Computed values

Crystal & Space group & Functional & Result \\
\hline
K$_3$NaO$_7$V$_2$ & C2/m, no. 12 & DFT-HSE06 & theoretical E$_{gap}$ 5.05 eV \\
Pb2HgO2(SO4) & C2 & r2SCAN shifted to the HSE06 gap & long-wavelength index of refraction 2.00; clamped-ion dielectric permittivity ε(∞) 3.99; real refractive index (589 nm) 2.06; long-wavelength refractive-index anisotropy 0.088; birefringence at a wavelength of 589 nm 0.087; Abbe number 23 \\
AlIn$_5$Mg$_4$ & P4/mmm, no. 123 & DFT-r2SCAN & density of states at the Fermi energy 0.38 per eV per atom \\
K$_3$N$_2$Na$_3$O$_8$ & Pbcn, no. 60 & DFT-r2SCAN & theoretical smallest direct band-gap energy E$_g$,dir 5.10 eV \\
Rh$_3$RuV$_2$ & P2/m, no. 10 & DFT-r2SCAN & density of states at the Fermi energy 0.78 per eV per atom \\
Fe$_2$MnTi & P4/mmm, no. 123 & DFT-r2SCAN & density of states at the Fermi energy 0.92 per eV per atom \\
Bi$_6$O$_{16}$P$_2$Ti & C2, no. 5 & DFT-r2SCAN & VB1–VB2 splitting 0.01 eV \\
AlCCrNb & P6$_3$mc, no. 186 & DFT-r2SCAN & theoretical E$_{gap}$ 0.00 eV \\
FeNi14Ir & Amm2 & DFT-r2SCAN & density of states at the Fermi energy 1.02 per eV per atom \\
F$_6$PbSi & R-3m, no. 166 & DFT-r2SCAN & effective mass of holes in the a–b plane 2.7 m_0; hole effective mass along the c axis 1.1 m_0 \\
AgAlF$_6$Sr & P-31c, no. 163 & DFT-HSE06 & theoretical E$_{gap}$ 5.08 eV \\
O$_8$RbSe$_2$Tb & P-3, no. 147 & DFT-r2SCAN & electron effective mass 0.62 m_0 \\
In$_2$O$_5$Pb & Cmcm, no. 63 & DFT-r2SCAN & occupation n_5p per In atom 0.7; VBM-referenced center of mass of the occupied In 5p partial DOS -2.70 eV; occupation n_2p per O atom 4.9; VBM-referenced center of mass of the occupied O 2p partial DOS -1.92 eV \\
ZrPd7As2 & I4/mmm & DFT-r2SCAN & ⟨q$_{Bader}$⟩(Zr) 1.85 e; ⟨q$_{Bader}$⟩(Pd) -0.29 e; ⟨q$_{Bader}$⟩(As) 0.09 e \\
As$_3$Co$_6$MgSb & P-6m2, no. 187 & DFT-r2SCAN & occupation n_4s per As atom 1.7; occupied As 4s band center relative to the Fermi level -12.10 eV; occupation n_4p per As atom 3.9; occupied As 4p band center relative to the Fermi level -4.54 eV \\
Hg2PdNpO6 & C2/m & r2SCAN+U & energy above the convex hull 61 meV atom⁻¹; theoretical density 10.04 g/cm³ \\